Si2P4O3F2 in P21, monoclinic; an independent-particle absorption spectrum (r2SCAN+rVV10, shifted to HSE06's gap); birefringence Δn at 589 nm 0.555; refractive index n (λ = 589 nm) 2.24; theoretical optical absorption edge minus bandgap 0.00 eV
CuWO2(AsO4) in Pnma, orthorhombic; an independent-particle absorption spectrum (r2SCAN, shifted to HSE06's gap); birefringence Δn at 589 nm 0.468; refractive index n (λ = 589 nm) 2.25; theoretical optical absorption edge minus bandgap 0.11 eV
K2NiC2 in P-3m1; an independent-particle absorption spectrum (r2SCAN+rVV10, shifted to HSE06's gap); birefringence Δn at 589 nm 1.323; refractive index n (λ = 589 nm) 2.62; theoretical optical absorption edge minus bandgap 0.02 eV
MgGa2S4 in R-3m, rhombohedral; an independent-particle absorption spectrum (r2SCAN+rVV10, shifted to HSE06's gap); birefringence Δn at 589 nm 0.094; refractive index n (λ = 589 nm) 2.41; theoretical optical absorption edge minus bandgap 0.93 eV
Sr5Hg7Ti12O36 in Immm, orthorhombic; an independent-particle absorption spectrum (r2SCAN, shifted to HSE06's gap); birefringence Δn at 589 nm 0.082; theoretical optical absorption edge minus bandgap 0.11 eV
BaCaSn in Pnma, gap: own, wavelength: 589, thickness: 500; r2SCAN+rVV10; birefringence Δn at 589 nm 0.793
Mg2ZnBN3 in P63/mmc, hexagonal; an independent-particle absorption spectrum (r2SCAN+rVV10, shifted to HSE06's gap); birefringence Δn at 589 nm 0.153; refractive index n (λ = 589 nm) 2.23; theoretical optical absorption edge minus bandgap 0.03 eV
ordered Hg0.5Cd0.5TiO3 in Pmn21, orthorhombic; an independent-particle absorption spectrum (r2SCAN, shifted to HSE06's gap); birefringence Δn at 589 nm 0.003; refractive index n (λ = 589 nm) 2.57; theoretical optical absorption edge minus bandgap 0.56 eV
ordered Ba5Te4I4.5Cl1.5 in P4, tetragonal; an independent-particle absorption spectrum (r2SCAN+rVV10, shifted to HSE06's gap); birefringence Δn at 589 nm 1.470; refractive index n (λ = 589 nm) 3.34; theoretical optical absorption edge minus bandgap 0.04 eV
Hg2Sb4O5Br4 in P21/c, monoclinic; an independent-particle absorption spectrum (r2SCAN, shifted to HSE06's gap); birefringence Δn at 589 nm 0.319; refractive index n (λ = 589 nm) 2.27; theoretical optical absorption edge minus bandgap 0.22 eV
AgMoO2(AsO4) in P212121, orthorhombic; an independent-particle absorption spectrum (r2SCAN, shifted to HSE06's gap); birefringence Δn at 589 nm 0.226; refractive index n (λ = 589 nm) 2.16; theoretical optical absorption edge minus bandgap 0.09 eV
Na3Hg6Sn4F23 in P1; an independent-particle absorption spectrum (r2SCAN, shifted to HSE06's gap); birefringence Δn at 589 nm 0.577; refractive index n (λ = 589 nm) 1.83; theoretical optical absorption edge minus bandgap 0.18 eV
Sr2TiO3(TeO3) in R3, rhombohedral; an independent-particle absorption spectrum (r2SCAN, shifted to HSE06's gap); birefringence Δn at 589 nm 0.170; refractive index n (λ = 589 nm) 2.18; theoretical optical absorption edge minus bandgap 0.45 eV
Cs2TeI2Cl4 in I4/mmm, tetragonal; an independent-particle absorption spectrum (r2SCAN+rVV10, shifted to HSE06's gap); birefringence Δn at 589 nm 0.992; refractive index n (λ = 589 nm) 2.59; theoretical optical absorption edge minus bandgap 0.25 eV
W3Se2S4 in P-62m, hexagonal; an independent-particle absorption spectrum (r2SCAN+rVV10, shifted to HSE06's gap); birefringence Δn at 589 nm 1.255; refractive index n (λ = 589 nm) 3.68; theoretical optical absorption edge minus bandgap 0.42 eV
CuP4S3I in P-1, triclinic; an independent-particle absorption spectrum (r2SCAN+rVV10, shifted to HSE06's gap); birefringence Δn at 589 nm 0.254; refractive index n (λ = 589 nm) 2.64; theoretical optical absorption edge minus bandgap 0.20 eV